DFT results

- tetragonal Mg2SSe (P-4m2), [100] axis strained uniaxially by -3%: HSE06 conduction-band effective mass 0.25 mₑ
- tetragonal Mo2Ni2W (I4mm), -2.4% strain along the [001] axis, no transverse cell relaxation: EAM (force field) (remark: doubtful: it relaxed to a cell whose proportions differ from the given one's by over 8%) energy relative to the unstrained structure 6.951 meV/atom, stress along the uniaxial loading direction (positive for tension) -6.712 GPa
- rhombohedral HgPSb (R3m), cell parameters taken from HgAsP: PBEsol electronic density of states near the Fermi level (within about 0.2 eV) 0.330 states/eV per atom, average vF 4.757 10⁵ m/s
- cubic spinel Ga2O4Zn, +1.6% strain along the [001] axis, no transverse cell relaxation: PET-OMAD-S (machine-learned potential) energy relative to the unstrained structure 2.008 meV/atom, stress along the uniaxial loading direction (positive for tension) 3.811 GPa
- Ag2CuRu2 (I4/mmm): vdW-DF3-opt1 electronic density of states near the Fermi level (within about 0.2 eV) 0.716 states/eV per atom
- monoclinic MoPt2Se8V (P2): r2SCAN+rVV10 (remark: doubtful) electronic density of states near the Fermi level (within about 0.4 eV) 0.306 states/eV per atom, spin polarisation near the Fermi level -27.61 %, highest spin magnetic moment among all atomic sites 1.574 μ_B
- orthorhombic Br2Sn (Pnma), +3% strain along the [001] axis, no transverse cell relaxation: MS1 computed Eg^dir 2.715 eV [experiment: unstrained Br2Sn (Pnma): band gap 3.4 eV]
- C2N4O4S3 (C2/c), at 4.5 GPa: LDA computed bandgap energy 1.5 eV
- monoclinic C7H4Br2O (P21): vdW-DF3-opt1 computed bandgap energy 2.1 eV
- AgCd2GaS4 (Pm), on the lattice of AgCd2GaSe4: HSE06 computed bandgap energy 0.6 eV [experiment: AgCd2GaS4 (orthorhombic): optical gap 2.15 eV (300 K, n-type)]
- tetragonal Al2Ga3P2Sb3 (I-4m2): MACE-MPA-0 (machine-learned potential) average volume per atom 26 A^3/atom
- orthorhombic HgMgTe2 (Pmn21), [010] axis strained uniaxially by -1.5%: HSE06 computed bandgap energy 1.3 eV
- trigonal CaO6SeZr (P312): BEEF-vdW bulk elastic modulus 94 GPa
- tetragonal Co3Cu5 (P4mm): r2SCAN electronic density of states near the Fermi level (within about 0.2 eV) 0.498 states/eV per atom, spin polarisation near the Fermi level -53.12 %, highest spin magnetic moment among all atomic sites 1.900 μ_B
- trigonal Cl6CoCsMn (P312): HSE06 net spin moment 0.6 μ_B/atom
- monoclinic F4Ge (C2/c): M11 computed bandgap energy 14.1 eV
- rhombohedral Cd2Te7Zn5 (R3m): PET-OMAD-S (machine-learned potential) C44 17.47 GPa, Poisson's ratio from the Hill-averaged bulk and shear moduli 0.309, longitudinal sound velocity vl (polycrystalline) 3.535 km s⁻¹, vt (polycrystal) 1.858 km s⁻¹, Debye temperature from elastic wave velocities 199.7 K
- orthorhombic FeSn2 (Fddd), AFM, alternating (010) planes: HSE06 computed bandgap energy 0.0 eV
- Fe2Pt3Co7 (C2/m): SevenNet-l3i5 (machine-learned potential) (remark: without LO-TO splitting) highest phonon wavenumber at q = 0 (without LO–TO splitting) 258 1/cm
- HfPt2Ni (I4/mmm): PBEsol C13 188.8 GPa, C33 349.5 GPa, C44 115.3 GPa, Poisson's ratio from the Hill-averaged bulk and shear moduli 0.316, longitudinal sound velocity vl (polycrystalline) 4.588 km s⁻¹, vt (polycrystal) 2.378 km s⁻¹
- trigonal CuGeIn2O5 (P3m1): r2SCAN+rVV10 average volume per atom 12 A^3/atom
- rhombohedral Ca2PtRh3 (R-3m): r2SCAN-L ΔHf -0.6 eV per atom
- rhombohedral Cd3MgSe3Te (R3m): LDA harmonic average of the effective mass of holes over crystal directions 0.210 mₑ
- orthorhombic Co3FeGe (Cmcm), pressurized to 6 GPa: r2SCAN unit-cell parameter a 3.963 Å, lattice constant b 14.15 Å, c 3.967 Å, theoretical density 9.111 g/cc, avg. NN distance rNN 2.421 Å, minimum distance from Ge to its nearest neighbors 2.430 Å
- trigonal C4MoSi2Zr (P3m1), ordered P3m1 structure with 10% unlike-atom pairs: PET-MAD-S 1.6 (machine-learned potential) ΔHf 0.0 eV per atom
- tetragonal Mn2Se4Sn (I-42m): HSE06 computed Eg^dir 1.910 eV, highest spin magnetic moment among all atomic sites 4.347 μ_B
- cubic AsBi2Ca6N (Fm-3m): MACE-MPA-0 (machine-learned potential) ΔHf -1.0 eV per atom
- CoPdB2 (P21/c), -1% uniaxial strain along [010]: r2SCAN electronic density of states near the Fermi level (within about 0.4 eV) 0.432 states/eV per atom
- cubic Ca2O6SnTi (Fm-3m): r2SCAN (remark: doubtful) conduction-band effective mass 2.30 mₑ
- tetragonal Ag2Cs3I (P4/mmm), [100] axis strained uniaxially by -1.5%: HSE06 computed Eg^dir 1.267 eV, energy relative to the unstrained structure 0.524 meV/atom, stress along the uniaxial loading direction (positive for tension) -0.219 GPa
- cubic HfSe2 (Pa-3): LDA energy difference ΔE with respect to the Pnma phase 127.0 meV/atom
- hexagonal CoGeZr (P63/mmc): PBEsol+SOC electronic density of states near the Fermi level (within about 0.2 eV) 0.882 states/eV per atom